Calculated properties

| Crystal | Symmetry | Case | Theory | E_vac − EF [eV] |
|---|---|---|---|---|
| Ca₃Mg₄ (0001) | P6₃/m | 13.6 Å thick layer | HSE | 3.17 |